Simulation summary

Formula; Symmetry; Theory; Cesium 5p occupation number per atom; Occupied Cs 5p band center relative to the valence band maximum [eV]; Rubidium 4p occupation number per atom; Occupied Rb 4p band center relative to the valence band maximum [eV]; Silver 4d occupation number per atom; Occupied Ag 4d band center relative to the valence band maximum [eV]
orthorhombic CsRb2AgS2; #58; r2SCAN+rVV10; 6.0; -8.48; 6.0; -10.66; 9.8; -3.33